DFT results

Q: What does PW6B95-D3(BJ)//ωB97X-D3(BJ) give for the gas-phase formation of MoH(O)Cl3 and SiCl(CH3)3 from MoOCl4 and SiH(CH3)3 via ligand exchange (remark: not checked against measurements)?
A: The reaction enthalpy at 298 K is -58.1 kJ/mol.

Q: What does PW6B95-D3(BJ)//ωB97X-D3(BJ) give for the gas-phase reaction SiCl(CH3)3 + C6H5OH → Si(CH3)3(OC6H5) + HCl (second reactant: a molecular model of a phenolic hydroxyl; surface modeled: an oxidised carbon mask, or a resist) (remark: not checked against measurements)?
A: The reaction enthalpy at 298 K is 8.4 kJ/mol.

Q: What does r²SCAN-D4//PBE0-D3(BJ) give for the gas-phase reaction WHCl5 → WCl4 + HCl (remark: not checked against measurements)?
A: The reaction enthalpy at 298 K is 2.1 kJ/mol.

Task: estimate the rev-vdW-DF2//PBE0-D3(BJ) result for the gas-phase reaction Al(C2H5)2Br → Al(C2H5)(CH2)Br + CH3 (remark: not checked against measurements).
Answer: reaction enthalpy at 298 K 342.9 kJ/mol

Q: What does r²SCAN-D4//PBE0-D3(BJ) give for the gas-phase reaction Ru(allyl)2(cod) + NH3 → Ru(allyl)(NH2)(cod) + propene (cod: 1,5-cyclooctadiene) (remark: not checked against measurements)?
A: The reaction enthalpy at 298 K is 79.3 kJ/mol.

Task: estimate the CCSD(T)//PBE0-D3(BJ) result for the gas-phase reaction LaCl3 + H2O → LaCl2(OH) + HCl (remark: not checked against measurements).
Answer: reaction enthalpy at 298 K 41.0 kJ/mol

Q: What does r²SCAN-D4//PBE0-D3(BJ) give for the gas-phase reaction ZnMe(NHEt) → ZnMe(NH2) + C2H4 (remark: not checked against measurements)?
A: The reaction enthalpy at 298 K is 66.3 kJ/mol.

Q: What does PW6B95-D3(BJ)//ωB97X-D3(BJ) give for the gas-phase ligand exchange Ga(CH3)3 + SiCl4 → Ga(CH3)2Cl + SiCl3CH3 (remark: not checked against measurements)?
A: The reaction enthalpy at 298 K is -83.2 kJ/mol.

Q: What does rev-vdW-DF2//PBE0-D3(BJ) give for the gas-phase reaction RhF4 → RhF3 + F (remark: not checked against measurements)?
A: The reaction enthalpy at 298 K is 346.2 kJ/mol.

Task: estimate the r²SCAN-D4//ωB97X-D3(BJ) result for the reaction of TiCl4 with SiH4 to form Ti(SiH3)Cl3 and HCl in the gas phase (remark: not checked against measurements).
Answer: reaction enthalpy at 298 K 171.8 kJ/mol

Q: What does ωB97M(2)//PBE0-D3(BJ) give for the gas-phase reaction AlH2Cl → AlH2 + Cl (remark: not checked against measurements)?
A: The reaction enthalpy at 298 K is 502.4 kJ/mol.

Task: estimate the CCSD(T)//ωB97X-D3(BJ) result for the gas-phase reaction SiCl3(CH2CH2CH3) + Si(OH)(OSiH3)3 → SiCl2(OH)(CH2CH2CH3) + SiCl(OSiH3)3 (second reactant: a molecular model of a lone silanol; surface modeled: silica) (remark: not checked against measurements).
Answer: reaction enthalpy at 298 K -2.4 kJ/mol

Task: estimate the r²SCAN-D4//ωB97X-D3(BJ) result for RuO4 + SiH4 → RuO2(SiH3O)(OH) (addition, gas phase) (remark: not checked against measurements).
Answer: reaction enthalpy at 298 K -232.7 kJ/mol

Q: What does ωB97M-V//ωB97X-D3(BJ) give for Ni(dmap)2 + H → Ni(CH3N(CH3)CH2C(CH3)O)(dmap) + H2 (abstraction, gas phase) (dmap: 1-dimethylamino-2-propoxide) (remark: this method missed its lab check on transition metals' reaction enthalpies)?
A: The reaction enthalpy at 298 K is -93.6 kJ/mol, the Gibbs energy of reaction at 100 °C and 1 bar is -116.3 kJ/mol, the Gibbs energy of reaction at 200 °C and 1 bar is -121.8 kJ/mol, the Gibbs energy of reaction at 300 °C and 1 bar is -127.2 kJ/mol and the Gibbs energy of reaction at 400 °C and 1 bar is -132.5 kJ/mol.

Task: estimate the ωB97M-V//ωB97X-D3(BJ) (ωB97X-V for some structures) result for the gas-phase oxidative addition Ru(cymene) + H2O → RuH(cymene)(OH) (cymene: p-cymene) (remark: this method missed its lab check on transition metals' reaction enthalpies).
Answer: reaction enthalpy at 298 K -158.1 kJ/mol, Gibbs energy of reaction at 100 °C and 1 bar -94.1 kJ/mol, Gibbs energy of reaction at 200 °C and 1 bar -76.5 kJ/mol, Gibbs energy of reaction at 300 °C and 1 bar -59.0 kJ/mol and Gibbs energy of reaction at 400 °C and 1 bar -41.6 kJ/mol

Task: estimate the r²SCAN-D4//PBE0-D3(BJ) result for the gas-phase reaction ZnH(OH) → Zn + H2O (remark: not checked against measurements).
Answer: reaction enthalpy at 298 K 49.5 kJ/mol